Compound & Symmetry & Case & Functional & Remark & Result \\
\hline
BN & F-43m, no. 216 & interstitial B (B_i), charge 0, C2v symmetry, local vibrational mode: the 2nd highest of 3, mostly of atoms other than the defect's B & RPBE at r²SCAN's lattice & may lie within the host's longitudinal optical band & harmonic wavenumber ν̃ 1360 cm^-1 \\
Si₂Ge≡Si• centre near the interface of SiO2 on Si0.5Ge0.5(001) pseudomorphically strained to Si & - & 0.8 Å into the Si0.5Ge0.5 from interface 2, total charge 0, reaction: Si• + H2 → Si-H + H & LC-ωPBE & one path at one site in one model; the same calculation in HSE06 missed its lab check & reaction energy from isolated reactants to isolated products 1.01 eV \\
the reaction Mo((CH3)3CN)2Cl2* + O* → Mo(CH3C(CH2)(CH3)N)((CH3)3CN)Cl2* + OH* on Mo(110) precovered with 9.1 O per nm² & - & 1.75 nm² cell & harmonic transition-state theory on RPBE//rev-vdW-DF2 & an adsorbed state may be short-lived; it may split as it lands; may be too fast, as any rise to the separated fragments isn't counted & lg(k_f/s⁻¹) at 200 °C, site-normalised, unit coverages -9.7; lg(k_f/s⁻¹) at 300 °C, site-normalised, unit coverages -6.0; lg(k_f/s⁻¹) at 400 °C, site-normalised, unit coverages -3.4 \\
α-quartz SiO2 & P3221 & Ga on Si's site next to P on Si's site, charge +1, spin 1/2, about C1 symmetry, nucleus: P with 4 O at 1.50 to 1.54 Å, part of the defect, 4.32 Å from the atom with the most spin & PBEsol on HSE06 geometries & HSE06, which gave the structure, may spread the hole too far; the isotropic part lacks core polarization; in a test radical the isotropic part was over 25% off the all-electron value & ³¹P isotropic hyperfine interaction a_iso -1.60 MHz; ³¹P anisotropic hyperfine coupling constant b (A∥ = a + 2b) 0.18 MHz \\
atomic O adsorbed on Al/Co-terminated CoAl(110) precovered with 6.6 O per nm² & - & 0.91 nm² cell & optB88-vdW//rev-vdW-DF2 & the same calculation in rev-vdW-DF2 missed its lab check on clean surfaces & formation energy relative to H2O(g) and H2(g) -1.09 eV; change in adsorption energy relative to the clean surface (positive = weaker binding) -0.17 eV \\
Ge-capped Si(001)-(2×1) surface, otherwise clean & - & reaction CH2CH(CH3)2* → H* + CH2C(CH3)2(g) (β-hydride elimination; the group's β H atom goes to a surface Ge atom that is two bonds from its site) at the two atoms of one dimer (Ge-CH2CH(CH3)2 and Ge-H), computational cell spanning 2.36 nm^2 & HSE06-D3(BJ)//r²SCAN+rVV10 & not checked against measurements; a state with two lone dangling bonds may have a lower, spin-polarized form & energy barrier 1.54 eV; reverse energy barrier from the product state before desorption 0.62 eV; overall energy barrier including desorption (largest rise from any state to a subsequent one) 1.94 eV \\
low-density amorphous InGaZnO4 (5.53 g/cm³) & - & In atom (bonded to 6 O; to 5 O without the defect; 2.77 Å from the defect) at interstitial H (charge +1; as a hydroxyl; nearest metals In at 2.7 Å, In at 2.8 Å, In at 3.0 Å, Ga at 3.2 Å and Ga at 3.3 Å) & DFT-r2SCAN & not checked against measurements; a learned potential made the glass; includes a lasting rearrangement of the glass; without the cell's charged background, about 0.2 eV higher per unit of positive charge; with the core hole its sign may differ & In 1s BE shift (initial state only) vs. mean In BE of the defect-free film 0.10 eV; initial-state In 1s core-level shift (CLS) from the same atom's binding energy in the pristine structure -0.24 eV \\
O4SiZr & I41/amd, no. 141 & H–vacancy complex (H_i–V_O), charge -1, atom: Si with 3 O at 1.68 to 1.70 Å, 1.4 Å from the defect & PBEsol ΔSCF on r²SCAN geometries & such values missed their lab check; the frozen core may make Si's shifts 10 to 20% too large & E_B(Si 2p) − E_B(Si 2p, perfect crystal) -1.54 eV \\
a-GaZnO (Ga:Zn = 1:5) & - & Zn atom (bonded to 4 O at 1.88 to 2.04 Å), sample 4, generated by quenching, no defect introduced & LAK on r²SCAN geometries & such values missed their lab check; a learned potential made the glass & ⁶⁷Zn C_Q 24.7 MHz \\
amorphous In-Ga-Zn oxide (In:Ga:Zn = 1:1:2) & - & O atom (bonded to 3 In and 1 Zn; 2.66 Å from the defect) at an O vacancy holding one H (charge +1; as H on metal; the missing O was bonded to 1 In, 1 Ga and 2 Zn; nearest metals Ga at 1.8 Å, Zn at 2.2 Å, In at 2.5 Å, Zn at 2.9 Å and Ga at 3.2 Å) & HSE06 on r²SCAN geometries & such values missed their lab check; a learned potential made the glass; the sign means little, as η is near 1 & ¹⁷O quadrupolar coupling constant C_Q -1.73 MHz \\
tetragonal GeO2 & - & substitutional Os impurity at the Ge site (Os_Ge), charge 0, spin 1, about D2h symmetry, nucleus: Os with 6 O at 1.95 to 1.97 Å, part of the defect and with the most spin & DFT-HSE06 & transition-metal guests' couplings missed their lab check; the orbital term is left out, and may be large; the isotropic part lacks core polarization; in a test radical the isotropic part was over 25% off the all-electron value & axial part b of the ¹⁸⁹Os hyperfine interaction (A∥ = a_iso + 2b) 43.9 MHz \\
magnesium-doped Hf0.5Zr0.5O2 in the polar Pca2_1 phase, Mg on 6.25% of cation sites with compensating V_O on 3.12% of O sites & - & (111) film, in-plane biaxial strain -2%, a single quasi-random Hf15Zr15Mg2O62 configuration, best (lowest) unconstrained path found for reversing P in 32 f.u. & r²SCAN+rVV10 & - & transition-state volume per cation 32.95 Å3; calculated band-gap energy (at the transition state) 4.37 eV \\
homogeneous gas-phase protolytic reaction between Zn(C2H5)2 and H2O2 producing Zn(C2H5)(OOH) and C2H6 & - & - & r²SCAN-D4//ωB97X-D3(BJ) & - & ΔH_rxn at 298 K -87.5 kJ mol⁻¹ \\
transfer of one hydrogen atom from SiHCl3* to the surface, leaving SiCl3*, on CoSi(100) (Co/Si-terminated, 3.4 preadsorbed CO/nm²) & - & periodic surface cell of 1.17 square nanometres & RPBE//rev-vdW-DF2 & an adsorbed state may be short-lived; an earlier saddle may be higher & E_TS − E_IS, with the adsorbed reactant as initial state 0.70 eV \\
amorphous SiO2 capped with amorphous Al2O3 & - & Si atom (bonded to 3 O at 1.62 to 1.63 Å and 1 Si at 2.44 Å; 1.2 Å from the defect's centre; 5.6 Å into the amorphous SiO2 from the interface) at an O vacancy (charge 0; 4.8 Å into the amorphous SiO2 from the interface) in a stack & r²SCAN ΔSCF on HSE06 geometries & atoms' shifts narrowly missed their lab check; one small model of the interface; the frozen core made Si's shifts 12% too large in test molecules & change in the same atom's Si 2p binding energy on introducing the defect -0.60 eV \\
isolated Au_ad on Rh(111) (biaxial tension, ε = 1.5%) & - & - & DFT-PBEsol & - & d(ad–Rh), shortest, most stable site 2.65 angstrom; vertical adatom height in the most favourable adsorption site, referenced to the clean surface's outermost atom 2.11 angstrom; atoms-in-molecules (AIM) charge at the lowest-energy site -0.16 e; abs(m_s) of the adatom from Hirshfeld partitioning, lowest-energy adsorption site 0.00 μ_B; hcp versus fcc hollow energy difference, hcp minus fcc 0.059 eV \\